At the HSE06 on r²SCAN geometries level, Fd-3m diamond doped to a level of 2.8×10²¹/cm³ by replacing 1.56% of its C with N (periodic array of neutral dopants, at the undoped r2SCAN lattice, site symmetry 3m, no spin-orbit coupling) (remark: not checked against measurements) shows a shift on doping of the lowest level into which the valence band edge splits (minority spin) of -0.102 eV, a spectral weight of the lowest level into which the valence band edge splits (minority spin) of 66 %, a shift on doping of the second-lowest level into which the valence band edge splits (minority spin) of 0.189 eV and a spectral weight of the second-lowest level into which the valence band edge splits (minority spin) of 30 %.